Calculated properties

- H-terminated 4H-SiC(0001̄) (one H per top C atom) after adsorption of 2.0 O per nm², removal of one surface atom as Si(g), 0.98 nm² cell: rev-vdW-DF2//r2SCAN+rVV10 (remark: not checked against measurements; a rebuilt layer, which a real surface needn't reach; an upper bound; on the hexagonally stacked one of this polytype's two terraces) minimum removal energy over the sites sampled, any ligands coming from the surface 8.93 eV
- Ge vacancy near the SiO₂/Si₀.₇₅Ge₀.₂₅(110) interface (Si₀.₇₅Ge₀.₂₅ strained to Si), 4.6 Å into the Si0.75Ge0.25 from interface 2, at a site bonded to 4 Si, Fermi level at the VBM of Si0.75Ge0.25, against Ge: HISS (remark: one site in one model; a nearby site is lower; a lower state of another sort isn't counted; includes a wider rearrangement of the stack; the carrier is trapped on other atoms nearby; its rebonding leaves an atom further out short of a bond; not checked against measurements) defect formation energy E_f for q = -1 6.36 eV
- silicon dangling bond with two Si neighbors and one O neighbor, near the interface between Si(001) and Al₂O₃, 0.6 Å into the Si from interface 1, the upper (001) face of Si against Al2O3, total charge 0, reaction: among the atoms of Si-H + HCl, a step that breaks Si-H and O-H and forms Si-Cl, Al-O and H-H: RPBE (remark: one path at one site in one model; the products have a lower arrangement; not checked against measurements) energy of the final configuration relative to an isolated uncharged passivated centre and one HCl molecule in vacuum 1.29 eV
- Au (Fm-3m), dissolved Ti: PBEsol on r2SCAN geometries (remark: the same calculation in r2SCAN missed its lab check on differences between solutes; a moment differs between the k-meshes; this route is in doubt) equilibrium vacancy-mechanism diffusion activation energy Q, measured from its lowest-energy site 1.93 eV
- gas-phase dissociative ionization e⁻ + GeCl3(hfac) → GeCl3⁺ + hfac + 2 e⁻, hfac: hexafluoroacetylacetonato: r2SCAN-D4//ωB97X-D3(BJ) (remark: not checked against measurements) 0 K thermochemical threshold energy 11.32 eV
- reaction Mo(N(CH₃)₂)2* → Mo(N(CH₃)₂)* + N(CH₃)₂* on Si-terminated Mo₅Si₃(110): RPBE//rev-vdW-DF2 (remark: this method puts whole depositions too far uphill) energy of reaction with all species adsorbed separately -0.73 eV
- Si–Si bond rupture on H₂O attack in aqueous medium (silicon represented by the cluster SiF₃–SiH₂F), 3 further explicit waters, in pure water, associative path: DLPNO-CCSD(T)/CBS//B3LYP-D4 plus ωB97M-V/SMD solvation (remark: this method missed its lab check) largest free energy barrier at 25 °C measured from the reactants or any preceding minimum 96.8 kJ/mol, log10 of the Eyring rate constant per bond (s⁻¹) in pure water at 25 °C -4.2
- w-aluminum nitride, Alᵢ center, charge +3, Cs symmetry, local vibrational mode: the 2nd highest of 2, mostly of atoms other than the defect's Al, in a phonon gap: PBEsol at r2SCAN's lattice (remark: its lab check passed, but had no case like this) vibrational frequency in the harmonic approximation 589 1/cm
- SiH₂I₂(ads) → SiH₂I(ads) + I(ads) on MoSi₂(112) (tetragonal, Si termination, Mo precoverage 19.4 nm⁻²), 1.24 nm² cell: harmonic transition-state theory on optB88-vdW//rev-vdW-DF2 (remark: the same calculation in rev-vdW-DF2 missed its lab check on clean surfaces' barriers; the surface itself rearranges; the layer rearranges into a lower form than its reference; an adsorbed state may be short-lived; the path may rise further; only an estimate, as no saddle converged; may be too fast, as any rise to the separated fragments isn't counted; a reactant or product has no intact minimum; further bonds break past the saddle) log10 of the backward rate constant in site⁻¹ s⁻¹ at 300 °C and unit coverages -19.5
- reaction Ir(CH2CHCHCH2)Cp(g) + 1/2 CH3CH2OH(g) → Ir(s) + CpH(g) + CH2CHCHCH2(g) + 1/2 CH3CHO(g): RPBE//rev-vdW-DF2 (remark: this method missed its lab check, putting depositions too far uphill) reaction energy (electronic) -0.26 eV, Gibbs free energy of reaction at 200 °C and 1 bar partial pressure of each gas -1.27 eV, Gibbs free energy of reaction at 300 °C and 1 bar partial pressure of each gas -1.46 eV, Gibbs free energy of reaction at 400 °C and 1 bar partial pressure of each gas -1.64 eV
- amorphous SiO₂ terminated with 2.1 OSiMe3 and 2.1 OH per nm², C atom (in C2HF3O2; bonded to 3 F and C) of reacted CF3COOH (turned into C3H4F3O2 (with CH3 from the slab, on Si)), coverage 0.69 per nm²: r2SCAN ΔSCF on r2SCAN+rVV10 geometries (remark: its lab check passed, but had no case like this; one small patch, and a learned potential made the glass; the surface is metastable, as it has a lower form; other products may be lower) C 1s core-level binding energy (CLBE, from the surface's pre-adsorption vacuum level, aligned to one measured peak) 297.03 eV
- short-circuited Mo(110)/Hf₀.₅Zr₀.₅O₂(001)/Mo(110) capacitor with a polar Pca2_1 film, 8 cation planes thick, ordered alloy, bcc Mo strained to fit the film, abrupt single-domain model, polarization counted from cubic fluorite, with Ru in place of the metal of the electrode's first plane at its top interface: RPBE on r2SCAN+rVV10 geometries (remark: not checked against measurements; an electrode reconstructed; such voltages were far off in lab checks, mostly with the wrong sign) internal bias voltage at zero displacement field (top minus bottom electron barrier height) 0.56 V
- bare (101̄0) face of hexagonal wurtzite ZnO, reaction Zn* + Hdmae(g) → Zn(dmae)* + H* (on O) (dmae = 2-dimethylaminoethoxide) at a top Zn atom (originally bonded to 3 O), 1.34 nm² cell: RPBE//r2SCAN+rVV10 (remark: not checked against measurements) reaction energy for uptake of the ligand -0.95 eV
- GaAs(100)-(2×2), ending in As dimers with one H each, C atom (in C5H16NSi, which has no bond to the surface; bonded to 3 H and Si; C-Si 1.86 Å) of reacted SiMe3(NMe2) (turned into C5H16NSi (with H from the slab, with no bond to the surface)), coverage 0.78 per nm²: r2SCAN+rVV10 (remark: other products may be lower) length of the C–H bond 1.09 angstrom, height above the topmost non-hydrogen atom of the adsorbate-free surface 5.0 angstrom
- amorphous In-Ga-Zn oxide (In:Ga:Zn = 5:1:3), O atom (bonded to 2 In and 2 Zn; 3.39 Å from the defect) at an O vacancy with one H 2.5 Å away (charge -1; as H on metal; the missing O was bonded to 3 In and 1 Zn; the metals nearest to the vacant site are In at 1.6 Å, In at 1.8 Å, Zn at 2.7 Å, In at 2.7 Å and In at 3.3 Å): LAK on r2SCAN geometries (remark: such values missed their lab check; a learned potential made the glass; metals trap two of the electrons, and in HSE06 such forms are almost never as stable as charge +1) ¹⁷O QCC (C_Q) -1.74 MHz
- heterogeneous reaction Mo(CH₂CHCHCH₂)₃(gas) + 3 H₂(gas) → Mo(solid) + 6 C₂H₄(gas): r2SCAN+rVV10//rev-vdW-DF2 (remark: this method missed its lab check, putting depositions too far uphill) reaction energy (electronic) 0.22 eV, Gibbs free energy of reaction at 200 °C and 1 bar partial pressure of each gas -1.79 eV, Gibbs free energy of reaction at 300 °C and 1 bar partial pressure of each gas -2.26 eV, Gibbs free energy of reaction at 400 °C and 1 bar partial pressure of each gas -2.71 eV
- adsorbate-free hexagonal La₂O₃(0001), surface O atom (bonded to La, and to C of the adsorbate; 1.8 Å above the adsorbate-free surface's top heavy atom) beside intact adsorbed Mo(CO)6, coverage 0.83 per nm²: r2SCAN ΔSCF on r2SCAN+rVV10 geometries (remark: its lab check passed, but had no case like this; the substrate's O line converged slowly; a bond of the surface opens; a little less sure, as it converged slowly) O 1s BE shift from the substrate signal 2.21 eV, final-state contribution to the O 1s core-level shift relative to the substrate peak 0.96 eV
- polar dissociation of an isolated Ru(PF₃)₅ molecule to Ru(PF₃)₄⁺ and PF₃⁻ by electron impact: PBE0-D3(BJ)//ωB97X-D3(BJ) (remark: not checked against measurements; the double hybrid and the other functionals disagree) 0 K thermochemical threshold energy 9.56 eV
- SiClI₂ adsorbate on the Si termination of HfSi(210) (axis convention b < c < a): r2SCAN+rVV10//rev-vdW-DF2 (remark: the same calculation in rev-vdW-DF2 missed its lab check; some starts fell apart, so it may be short-lived) formation energy w.r.t. HCl(g) + SiH₄(g) + HI(g) + H₂(g) -4.61 eV
- bare β-Si3N4(10-10), O atom (bonded to O, and to Si of the surface; one of 2 alike) of intact adsorbed O3, coverage 0.76 per nm²: PBEsol ΔSCF on r2SCAN+rVV10 geometries (remark: not checked against measurements; a bond of the surface opens; less sure, as electrons probably drifted into a level that the hole pulls down) O 1s BE shift (reference: O attached to O in O₃ vapor) -3.41 eV
- one Hf adatom at the A step of Co(0001), the step with a square microfacet: transition-state theory on r2SCAN+rVV10 with RPBE's prefactor (remark: this method missed its lab check on barriers) hop-over (roll-over) step-descent rate per path at 25 °C 4.5e-05 s⁻¹, hop-over (roll-over) step-descent rate per path at 100 °C 0.089 s⁻¹, hop-over (roll-over) step-descent rate per path at 250 °C 510 s⁻¹, hop-over (roll-over) step-descent rate per path at 400 °C 62000 s⁻¹
- adsorbed Al(CH₃)₂ on an Al₃Sc(111) surface terminated by aluminum and scandium and already carrying 2.5 acetylacetonate ligands per square nanometer, 2.03 nm² cell, acac: acetylacetonate: rev-vdW-DF2 (remark: this method missed its lab check on clean surfaces; the clean surface's cell may differ in width; it binds differently on the clean surface) E_ads − E_ads(clean surface), positive if weaker -0.23 eV
- silicon dangling bond with two Si neighbors and one O neighbor, near the interface between Si(001) and HfO₂, 0.4 Å into the Si from interface 1, the upper (001) face of Si against HfO2, total charge 0, reaction: Si-H + H′2 → Si-H′ + HH′: RPBE (remark: one path at one site in one model; the products have a lower arrangement; the same calculation in HSE06 missed its lab check) energy of the final configuration relative to an isolated uncharged passivated centre and one H₂ molecule in vacuum 0.64 eV
- bond scission in CHCC* to give CH* and C2* on the N-terminated ε-TaN(101̄1) slab: RPBE//rev-vdW-DF2 (remark: not checked against measurements) energy of reaction with all species adsorbed separately -0.65 eV
- gaseous RuI2(CO)3, name: tricarbonyldiiodoruthenium: binary-encounter-Bethe (BEB) theory on G0W0 levels//ωB97X-D3(BJ) (remark: not checked against measurements) electron-impact TICS at 70 eV 24.9 Å², electron-impact TICS at 100 eV 24.0 Å², electron-impact TICS at 200 eV 18.9 Å², electron-impact TICS at 500 eV 11.1 Å², electron-impact TICS at 1000 eV 6.76 Å²
- isolated Co(ads) on biaxially strained Pt(111) (ε = −3%, compressive): RPBE (remark: the same calculation in r2SCAN+rVV10 missed its lab check on metal adatoms) adatom adsorption energy E_ads (gas-phase atom as zero, negative if bound) -3.294 eV
- amorphous InGaZnO₄ surface with 6.9 OH groups per nm², band of the O-H stretch of hydrogen-bonded OH bonded to two Zn (one mode per cell) at the reacting site after the step O-SiH3* + H2O → O-SiH2(OH)* + H2 (earlier: SiH3(NiPr2) binds at O-H and loses NiPr2 as HNiPr2), 1.2 nm² cell: r2SCAN+rVV10 (remark: such values missed their lab check in r2SCAN+rVV10; one small patch, and a learned potential made the glass; the product may have lower forms) vibrational frequency in the harmonic approximation 3646 1/cm, harmonic vibrational frequency upon H-to-D isotopic substitution 2655 1/cm
- alpha-alumina (No. 167), Moᵢ center, charge +1, spin 1/2, about Ci symmetry, nucleus: Mo with 6 O at 2.12 to 2.14 Å and 2 Al at 2.26 Å, part of the defect and with the most spin: r2SCAN on HSE06 geometries (remark: not checked against measurements) quadrupole coupling constant e²qQ/h of ⁹⁵Mo -6.51 MHz
- interstitial H near the interface of ZrO2/SiO2 on Si(001), 2.1 Å into the amorphous SiO2 from interface 2, the first interface of SiO2 with ZrO2, bonded to 1 O at charge +1, bonded to 1 Zr at charge -1, Fermi level at the VBM of Si, against H2 molecules: DFT-HSE06 (remark: one site in one model; not checked against measurements) defect formation energy E_f for q = +1 0.07 eV, defect formation energy E_f for q = -1 0.77 eV
- non-crystalline In-Zn oxide of metal composition In:Zn = 1:2, O atom (neighbours In at 2.06 Å (which has 3 O), In at 2.19 Å (6 O), In at 2.20 Å (6 O); 1.71 Å from the defect) at an O vacancy with two H 4.1 and 4.2 Å away (charge 0; as two H on metals; the missing O was bonded to 4 In; the metals nearest to the vacant site are In at 2.3 Å, In at 2.6 Å, In at 2.6 Å, In at 2.8 Å and Zn at 3.0 Å): LAK ΔSCF on r2SCAN geometries (remark: not checked against measurements; a learned potential made the glass) O 1s core-level shift (CLS) from the mean O binding energy in the pristine film -0.49 eV
- C on N's site with added H near the interface of pseudomorphic Al0.25Ga0.75N on GaN(0001), 4.2 Å into the GaN from interface 1, the Ga face, (0001), of GaN against Al0.25Ga0.75N: DFT-HSE06 (remark: one site in one model; the passivant doesn't stay bonded at the defect; this method missed its lab check) A_iso(C1̄3) at the site of maximum spin density, q = +1 34.6 MHz
- cubic yttrium oxide (No. 206), Ptᵢ center, in the lowest form on its migration path: DFT-HSE06 (remark: not checked against measurements) Ω_rel at q = 0 21.7 Å^3